First-principles data

Compound  Case  Functional  Remark  r_max(C–P), adsorbate-internal bonds [Å]
Cu(P(CH3)3)(acac) adsorbed on Al-terminated θ-CuAl2(001)  acac: acetylacetonate  rev-vdW-DF2  a bond is so stretched that an adsorbate may be little more than its pieces  1.84
Cu(P(CH3)3)(acac) adsorbed on Cu(111)  acac: acetylacetonate  rev-vdW-DF2  -  1.84